Q: What does PBEsol on HSE06 geometries give for In-site Tc in cubic In2O3 (charge +2, spin 1, on the In site with 6 O at a mean 2.19 Å, about C2 symmetry, nucleus: In with 6 O at 2.15 to 2.34 Å, 3.4 Å from the atom with the most spin, mean of 2 alike) (remark: the isotropic part lacks core polarization)?
A: The isotropic ¹¹⁵In hyperfine coupling a is 137 MHz and the axial ¹¹⁵In hyperfine coupling b (A∥ = a + 2b) is 1.97 MHz.